First-principles data

rhombohedral Rb2NaAu3Sb2 (space group R-3m) was studied in r²SCAN, of the electrons alone, at long wavelengths, where its birefringence equals 0.224 and its refractive index (RI) equals 3.092.
Within r²SCAN, of the electrons alone, at long wavelengths, trigonal ZrP2O6F2 (space group P-3m1) is found to have a birefringence of 0.143 and a refractive index (RI) of 1.648.
K2Pd(CN)4 (space group P21/c) was studied in HSE06, of the electrons alone, at long wavelengths, where its birefringence equals 0.195 and its refractive index (RI) equals 1.497.
Within r²SCAN, of the electrons alone, at long wavelengths, rhombohedral K4ZnP2 (space group R-3m) is found to have a birefringence of 0.320 and a refractive index (RI) of 2.058.
Within r²SCAN, of the electrons alone, at long wavelengths, LiCaScN2 (space group P3m1) is found to have a birefringence of 0.120 and a refractive index (RI) of 2.352.
triclinic Li4TeO5 (space group P-1) was studied in HSE06, of the electrons alone, at long wavelengths, where its birefringence equals 0.074 and its refractive index (RI) equals 1.757.
Within r²SCAN, of the electrons alone, triclinic Li2Br3O2(ClO2) (space group P-1) is found to have a birefringence of 0.271 and a refractive index (RI) of 1.839.
monoclinic CaBe2Cl6 (space group C2/c) was studied in r²SCAN, of the electrons alone, at long wavelengths, where its birefringence equals 0.005 and its refractive index (RI) equals 1.668.
cubic Na4Al3Si3O12Cl (space group P-43n) was studied in r²SCAN, of the electrons alone, at long wavelengths, where its birefringence equals 0.000 and its refractive index (RI) equals 1.488. Experimentally, it has a refractive index of 1.48 (sodalite, at 589 nm).
Within r²SCAN, of the electrons alone, at long wavelengths, K2Si4O9 (space group P63/m) is found to have a birefringence of 0.010 and a refractive index (RI) of 1.620. In experiments on K2Si4O9 (amorphous), the refractive index is 1.495 (at 589 nm).
delafossite CuScO2 (space group R-3m) was studied in r²SCAN, of the electrons alone, at long wavelengths, where its birefringence equals 0.192 and its refractive index (RI) equals 2.352.
Within r²SCAN, of the electrons alone, at long wavelengths, Mo2Se3S (space group P3m1) is found to have a birefringence of 1.410 and a refractive index (RI) of 3.560.
Within r²SCAN, of the electrons alone, vacancy-ordered layered perovskite Cs3Bi2Br9 is found to have a birefringence of 0.002 and a refractive index (RI) of 1.972.
Within r²SCAN, of the electrons alone, at long wavelengths, triclinic Zr(OH)2F2·5H2O (space group P-1) is found to have a birefringence of 0.064 and a refractive index (RI) of 1.546.
HgUO4 (space group R-3m) was studied in r²SCAN, of the electrons alone, at long wavelengths, where its birefringence equals 0.079 and its refractive index (RI) equals 2.743.
orthorhombic K2TeOF4 (space group Cmcm) was studied in r²SCAN, of the electrons alone, at long wavelengths, where its birefringence equals 0.039 and its refractive index (RI) equals 1.536.
Within r²SCAN, of the electrons alone, at long wavelengths, orthorhombic Sr2AgBiSe4 (space group Cmmm) is found to have a birefringence of 0.251 and a refractive index (RI) of 3.154.
Within r²SCAN, of the electrons alone, at long wavelengths, tetragonal Tl2PdCl4 (space group P4/mmm) is found to have a birefringence of 0.083.
Cs2TlBiF6 (space group Fm-3m) was studied in HSE06, of the electrons alone, at long wavelengths, where its birefringence equals 0.000 and its refractive index (RI) equals 1.603.
monoclinic Bi(BF4)F2 (space group P21) was studied in r²SCAN, of the electrons alone, at long wavelengths, where its birefringence equals 0.065 and its refractive index (RI) equals 1.601.
monoclinic LiMgZn3P3 (space group Cm) was studied in r²SCAN, of the electrons alone, at long wavelengths, where its birefringence equals 0.016 and its refractive index (RI) equals 3.014.
monoclinic In2TeSeCl2 (space group Cm) was studied in r²SCAN, of the electrons alone, at long wavelengths, where its birefringence equals 0.356 and its refractive index (RI) equals 2.246.
Within r²SCAN, of the electrons alone, at long wavelengths, palmierite-type Sr3(PO4)2 is found to have a birefringence of 0.009 and a refractive index (RI) of 1.726.
Within r²SCAN, of the electrons alone, at long wavelengths, cubic CaMgSi (space group F-43m) is found to have a birefringence of 0.000 and a refractive index (RI) of 3.310.